AgZn2Al [Pmm2]; r2SCAN meta-GGA; V/N 15 Å^3/atom
Zr7Hg [Fm-3m]; r2SCAN meta-GGA; mass density 7.68 g cm⁻³; ΔE vs. competing phases 133 meV per atom; atomisation energy per atom 5.00 eV atom⁻¹; total density of states (TDOS) at EF 1.76 per eV per atom
ScTaCo2BiSb [I-4]; r2SCAN meta-GGA; net spin moment 0.0 Bohr magnetons per atom
CrTaO4 [P2/m]; r2SCAN+U (remark: the magnetic order is undecided); site magnetic moment (max.) 2.46 μ_B; magnetic polarization J 0.17 T
HoScGa(112) surface [Pnma]; r2SCAN meta-GGA; WF 3.6 eV
CsKHgGe [Ama2]; r2SCAN meta-GGA; electronic part of the relative permittivity at the r²SCAN level 10.21
InAl3S6 [R3]; HSE06 hybrid DFT; net spin moment 0.0 Bohr magnetons per atom
Ca2Al3Zr16N21 [R3m]; r2SCAN meta-GGA; smallest eigenvalue of the plasma frequency tensor 0.04 eV; ratio of the second-largest to the largest principal plasma energy 1; flat-surface solar absorptance 20 %; visible light transmittance of a film 10 nm thick 81 %; LSPR quality factor −ε′/ε″ (λ = 800 nm) 11.27; 800 nm reflectivity 96 %
Zn4SeS3 [P63mc]; HSE06 hybrid DFT; computed minimum direct energy gap 3.14 eV; computed E_gap with SO coupling 3.07 eV
Cs2RbGaOS2(001) surface [P21/c]; r2SCAN meta-GGA (remark: perhaps lowered by a distortion); E_surf 0.3 J/m2
BaSr2AlP3(001) surface [Cmce]; r2SCAN+rVV10; valence band maximum below the vacuum level 3.0 eV
KMgHF2 [P-3m1]; r2SCAN+rVV10; mass density 2.73 g cm⁻³; ΔE vs. competing phases 9 meV per atom; atomisation energy per atom 3.90 eV atom⁻¹
TiGeSi [Fdd2]; r2SCAN meta-GGA; V/N 15 Å^3/atom
HgZnSnTe4 [I-4], temperature: 300; derived from AMSET without the carriers' screening of phonons (r2SCAN's bands fitted to HSE06's, with spin-orbit coupling), and from the phonons' Boltzmann equation (r2SCAN+rVV10); peak n-type ZT at 600 K with the lattice thermal conductivity scaled from 300 K 0.93
Cr4AlSiB4 [P2/m]; r2SCAN meta-GGA; shear modulus of elasticity 185 GPa; Young modulus 443 GPa
Sr2EuMgSi2O8 [P21/c]; r2SCAN meta-GGA (remark: the magnetic order is undecided); net spin moment 0.5 Bohr magnetons per atom
Ba3Ti3O6(BO3)2(2-1-11) surface [P31m]; r2SCAN meta-GGA; E_surf 1.1 J/m2
Ca2PbZr3O9 [Pnma]; HSE06 hybrid DFT; computed bandgap 4.4 eV
MgPdO3 [P21/c], (11-2) surface; r2SCAN+rVV10; E_surf 2.0 J/m2
Hg2Be3Se3 [Pmm2]; r2SCAN+rVV10; ΔHf -0.6 eV atom⁻¹
Be2B3C2N7 [P1]; the Bethe-Salpeter equation (on r2SCAN's bands); BSE binding energy of the lowest singlet exciton 0.287 eV; splitting between the lowest singlet and the first non-dark singlet 95 meV
Rb3Cu5Se5 [P4/nmm]; r2SCAN+rVV10, from the optical spectrum; intraband plasma energy ħω_p 2.21 eV
GaTeCl [Pbca]; HSE06+D3; computed minimum direct energy gap 3.46 eV; mass density 4.56 g cm⁻³; ΔE vs. competing phases 20 meV per atom; vs observed: GaTeCl (phase not stated): density 4.17 g/cm³
hafnium carbodiimide [Pbcn]; HSE06 hybrid DFT; computed minimum direct energy gap 3.85 eV